DFT results

GFN1-xTB (tight binding) predicts that WMoS4 (space group Cm) (-2.4% biaxial strain in the (100) plane) (remark: doubtful) has a mean electron mass of 0.90 electron masses. GLLB-SC predicts that Ge3HfF10 (space group Pmmm, No. 47) has a mean electron mass of 0.64 electron masses. PBE predicts that Pb2Si3C5 (space group C2, No. 5) has a mean electron mass of 0.31 electron masses. RPBE predicts that GeSiO4 (space group P21/c) has a mean electron mass of 0.35 electron masses. LDA gives Pb2HfZrO6 (space group Fm-3m) a mean electron mass of 0.27 electron masses. PBE+D3(BJ) predicts that ordered In0.25Ga0.75Se0.75S0.25 (space group P3m1, No. 156) (uniaxial [0001] strain of +1%) has a mean electron mass of 0.12 electron masses. PBE gives ordered SrHf0.5Ti0.5O3 (space group Pmm2, No. 25) (uniaxial [010] strain of +2%) a mean electron mass of 1.54 electron masses. PBE predicts that ordered Mg0.5Zn0.5GeO3 (space group Pmc2_1, No. 26) has a mean electron mass of 0.27 electron masses. r2SCAN+rVV10 gives HfSeS (space group P-3m1) (-1.5% biaxial strain in the (0001) plane) a mean electron mass of 0.48 electron masses. PBE gives ordered Na0.5Li0.5S (space group P3m1, No. 156) (biaxial ε∥ = +1.5%, (0001) plane) a mean electron mass of 0.52 electron masses. LAK gives α-Al2O3 (space group R-3c, No. 167) (biaxial ε∥ = -2.4%, (0001) plane) a mean electron mass of 0.40 electron masses. PBEsol gives LiAuBr2 (space group R-3m, No. 166) a mean electron mass of 0.24 electron masses. LDA gives GeBi3SbTe7 (space group P3m1, No. 156) (-2.25% (0001) biaxial strain, out-of-plane dimension fixed) a mean electron mass of 0.10 electron masses. PBEsol gives Nb2O5 (space group Pbam, No. 55) (under 10 GPa pressure) a mean electron mass of 0.58 electron masses. As measured, Nb2O5 (phase not stated) at ambient pressure has an electron mass of 3 m_e (density-of-states). PBEsol predicts that ZrS2 (space group P4_2/nmc, No. 137) has a mean electron mass of 0.15 electron masses. PBEsol predicts that ordered OsGe0.25Si0.75 (space group R3, No. 146) has a mean electron mass of 1.70 electron masses. LDA gives Rb2KNbO8 (space group I-42m, No. 121) a mean electron mass of 2.12 electron masses. WC gives GaBP2 (space group R3m, No. 160) (biaxial ε∥ = +1.6%, (0001) plane) a mean electron mass of 0.33 electron masses. PBE predicts that ordered PbZr0.5Ti0.5O3 (space group P4/mmm, No. 123) (under 6 GPa pressure) (remark: doubtful) has a mean electron mass of 0.77 electron masses. PBE predicts that ordered Mg2Cd0.5Zn0.5As2 (space group Pm, No. 6) (biaxial ε∥ = -0.5%, (100) plane) (remark: doubtful: the k-points may have missed a band edge, or a crossing of bands) has a mean electron mass of 0.20 electron masses. PBEsol gives ordered Zr0.75Ti0.25O2 (space group Amm2, No. 38) (remark: doubtful) a mean electron mass of 1.26 electron masses. PBE predicts that GaInO3 (space group R3c, No. 161) (biaxial ε∥ = +3%, (0001) plane) has a mean electron mass of 0.14 electron masses. WC gives cotunnite (PbCl2) (space group Pnma) (remark: doubtful: the k-points may have missed a band edge, or a crossing of bands) a mean electron mass of 0.74 electron masses. r2SCAN predicts that a sheet of GeSe (remark: doubtful: it relaxed to a cell whose proportions differ from the given one's by over 8%) has a mean electron mass of 0.29 electron masses.